[DFT (LDA)] tantalum phosphide (TaP) (P-6m2), (0001) in-plane biaxial strain of +1.2%: DOS near EF (about ±0.2 eV) = 0.170 states/eV per atom, avg. Fermi velocity vF = 3.972 10⁵ m/s, total energy per atom referenced to zero strain = 4.356 meV/atom, half-trace of the in-plane stress tensor (compression negative) = 3.751 GPa
[DFT-PBEsol] Al2Ga2NAs3 (Pm): DOS near EF (about ±0.2 eV) = 0.033 states/eV per atom
[optB88-vdW] TiMoN2 (P-6m2): DOS near EF (about ±0.2 eV) = 0.456 states/eV per atom, avg. Fermi velocity vF = 4.016 10⁵ m/s
[DFT-PBEsol] CuTe, sheet: DOS near EF (about ±0.2 eV) = 0.319 states/eV per atom
[PBE+D3] Ag6ZnSn (Pmm2), at 2.5 GPa: DOS near EF (about ±0.2 eV) = 0.324 states/eV per atom
[WC] TiNiSi2 (P4/mmm): DOS near EF (about ±0.2 eV) = 0.478 states/eV per atom
[DFT-PBEsol] Au2CuInSn4 (P2/m), +0.75% uniaxial strain along [100]: DOS near EF (about ±0.2 eV) = 0.417 states/eV per atom, total energy per atom referenced to zero strain = 0.258 meV/atom, axial stress under uniaxial loading (tensile positive) = 0.503 GPa
[DFT-PBEsol] YSbTe4 (P-6m2), at 1.5 GPa: DOS near EF (about ±0.2 eV) = 0.610 states/eV per atom
[DFT-PBE] NiAuSn8 (C222), (001) in-plane biaxial strain of +3%: DOS near EF (about ±0.2 eV) = 0.473 states/eV per atom, half-trace of the in-plane stress tensor (compression negative) = 2.004 GPa
[DFT-r2SCAN] rock-salt NbC (Fm-3m), on the lattice of NbN: DOS near EF (about ±0.2 eV) = 0.326 states/eV per atom, avg. Fermi velocity vF = 8.947 10⁵ m/s
[DFT-r2SCAN] Co2InSb (P21), +0.75% strain applied along the [001] axis (remark: doubtful: the average over energy may be far from the value at the Fermi level itself, and can even change the other way): DOS near EF (about ±0.2 eV) = 0.561 states/eV per atom
[DFT-r2SCAN] NbMo (Cmm2), (001) in-plane biaxial strain of -0.5%: DOS near EF (about ±0.2 eV) = 0.645 states/eV per atom, total energy per atom referenced to zero strain = 0.958 meV/atom, half-trace of the in-plane stress tensor (compression negative) = -1.560 GPa
[DFT-PBE] simple cubic silicon: DOS near EF (about ±0.2 eV) = 0.435 states/eV per atom, avg. Fermi velocity vF = 13.24 10⁵ m/s
[optB88-vdW] TiMoSi2 (Pmc21), +0.75% biaxial strain in the (100) plane: DOS near EF (about ±0.2 eV) = 0.827 states/eV per atom
[DFT-PBEsol] Ta3WC4 (Pm-3m): DOS near EF (about ±0.2 eV) = 0.345 states/eV per atom, G_VRH = 239.8 GPa, modulus of elasticity (Hill average) = 587.7 GPa, elastic modulus C11 = 836.7 GPa, elastic modulus C12 = 116.7 GPa, elastic modulus C44 = 181.7 GPa
[DFT-PBE] CaBeTiPb2 (P4/nmm) (remark: doubtful): DOS near EF (about ±0.2 eV) = 0.541 states/eV per atom